First-principles data

Calculations on Au on the Si site (Au_Si) in 3C-SiC (space group F-43m) (3C polytype, charge +2, spin 1/2, about C3v symmetry, nucleus: C with 4 Si at 1.87 to 1.89 Å, 2.93 Å from the atom with the most spin, mean of 3 alike) with r²SCAN on HSE06 geometries yield a ∫(ρ↑ − ρ↓) dV over the atom's Voronoi cell of 0.037 electrons.
Calculations on a defect pair of C on a lattice site and a single vacancy (C_Ge–Vac_Ge) in diamond-cubic Ge (at the measured lattice, charge -3, spin 1/2, about Cs symmetry, nucleus: Ge with 4 Ge at 2.45 Å, 6.43 Å from the atom with the most spin, mean of 3 alike) with r²SCAN on HSE06 geometries yield a ∫(ρ↑ − ρ↓) dV over the atom's Voronoi cell of 0.009 electrons.
With r²SCAN on HSE06 geometries, we obtain for a defect pair of Lu on the Hf site and Y on the Hf site (Lu_Hf–Y_Hf) in monoclinic HfO2 (charge -1, spin 1/2, about C1 symmetry, nucleus: Hf with 7 O at 2.05 to 2.21 Å, 2.1 Å from the atom with the most spin) (remark: this charge is never the stable one) a ∫(ρ↑ − ρ↓) dV over the atom's Voronoi cell of -0.017 electrons.
Calculations on a defect pair of F on the O site and an O vacancy defect (F_O–Vac_O) in cubic Y2O3 (space group Ia-3) (charge 0, spin 1/2, about C1 symmetry, nucleus: Y with 5 O at 2.21 to 2.36 Å, 3.88 Å from the atom with the most spin) with PBEsol on HSE06 geometries yield a ∫(ρ↑ − ρ↓) dV over the atom's Voronoi cell of 0.064 electrons.
Calculations on a defect pair of Hf on the La site and Hf on the La site (Hf_La–Hf_La) in A-type La2O3 (charge -1, spin 1/2, about C1 symmetry, nucleus: La with 7 O at 2.29 to 2.66 Å, 6.62 Å from the atom with the most spin) with HSE06 (remark: this charge is never the stable one; the cell is far too small for this state) yield a ∫(ρ↑ − ρ↓) dV over the atom's Voronoi cell of 0.004 electrons, a Nd↑ − Nd↓ in the atom's PAW sphere of 0.002 electrons and a Nf↑ − Nf↓ in the atom's PAW sphere of 0.001 electrons.
With r²SCAN on HSE06 geometries, we obtain for Nb on Zr's site next to Y on Zr's site in monoclinic ZrO2 (space group P21/c) (charge -1, spin 1/2, about C1 symmetry, nucleus: Nb with 7 O at 2.01 to 2.28 Å, part of the defect and with the most spin) a ∫(ρ↑ − ρ↓) dV over the atom's Voronoi cell of 0.721 electrons.
Calculations on a defect pair of Al on the Zr site and C on the O site (Al_Zr–C_O) in ZrHfO4 (space group Pc) (polar orthorhombic phase, Hf and Zr in alternate (001) planes, charge 0, spin 1/2, on the O site with 1 Hf and 2 Zr at a mean 2.11 Å, about C1 symmetry, nucleus: Hf with 7 O at 2.03 to 2.84 Å and 1 C at 2.31 Å, 2.31 Å from the atom with the most spin) with PBEsol on HSE06 geometries yield a ∫(ρ↑ − ρ↓) dV over the atom's Voronoi cell of 0.004 electrons.
With HSE06, we obtain for Ag on the Al site (Ag_Al) in α-Al2O3 (space group R-3c) (charge 0, spin 1, about C3 symmetry, nucleus: Al with 6 O at 1.82 to 1.99 Å, 3.25 Å from the atom with the most spin, mean of 3 alike) a ∫(ρ↑ − ρ↓) dV over the atom's Voronoi cell of 0.000 electrons, a s-orbital spin population in the atom's PAW sphere of -0.001 electrons, an integrated p spin density inside the atomic PAW sphere of -0.001 electrons and a Nd↑ − Nd↓ in the atom's PAW sphere of 0.001 electrons.
With r²SCAN on HSE06 geometries, we obtain for Se on the Si site (Se_Si) in zinc blende SiGe (an ordered alloy, charge +1, spin 1/2, about Td symmetry, nucleus: Ge with 4 Si at 2.40 Å, 7.69 Å from the atom with the most spin, mean of 12 alike) a ∫(ρ↑ − ρ↓) dV over the atom's Voronoi cell of 0.003 electrons.
Calculations on a defect pair of Sc on the Al site and an Al vacancy defect (Sc_Al–Vac_Al) in w-AlN (charge -2, spin 1/2, about C1 symmetry, nucleus: Sc with 5 N at 1.93 to 2.72 Å, part of the defect, 4.36 Å from the atom with the most spin) with DD-PBE0 on HSE06 geometries yield a ∫(ρ↑ − ρ↓) dV over the atom's Voronoi cell of 0.001 electrons.
With PBEsol on HSE06 geometries, we obtain for Au on Si's site next to Ga on Si's site in diamond cubic Si (space group Fd-3m) (charge +1, spin 1/2, about Cs symmetry, nucleus: Si with 3 Si at 2.34 to 2.37 Å and 1 Ga at 2.39 Å, 6.12 Å from the atom with the most spin) a ∫(ρ↑ − ρ↓) dV over the atom's Voronoi cell of 0.032 electrons.
With DD-PBE0 on HSE06 geometries, we obtain for Au on the Ga site (Au_Ga) in zinc blende GaP (space group F-43m) (charge -1, spin 1/2, about Cs symmetry, nucleus: P with 3 Ga at 2.31 to 2.35 Å and 1 Au at 2.40 Å, 3.85 Å from the atom with the most spin, mean of 2 alike) a ∫(ρ↑ − ρ↓) dV over the atom's Voronoi cell of 0.083 electrons.
With r²SCAN on HSE06 geometries, we obtain for As on Ga's site next to Ga on As's site in zinc-blende GaAs (space group F-43m) (charge -1, spin 1/2, about C3v symmetry, nucleus: As with 4 Ga at 2.45 to 2.46 Å, 3.93 Å from the atom with the most spin, mean of 6 alike) (remark: this charge is never the stable one) a ∫(ρ↑ − ρ↓) dV over the atom's Voronoi cell of 0.015 electrons.